Simulation summary

triclinic MnCoGdSrO$_6$ (space group No. 1) by r2SCAN+U → total magnetic moment per atom 1.40 μB per atom
orthorhombic CrZn$_2$N$_3$ (space group No. 36) by DFT (r2SCAN) → formation enthalpy -0.29 eV/atom
cubic CuScGe (space group No. 216), (1 0 0) slab by DFT (r2SCAN) → surface energy σ 1.54 J m-2
triclinic Sn$_2$VO$_6$B (space group No. 2) by r2SCAN+rVV10 (remark: the magnetic order is undecided) → maximum local magnetic moment 1.60 μB, saturation magnetization 0.19 T, energetic preference for ferromagnetism over the lowest-lying alternative ordering 0.0 meV per magnetic atom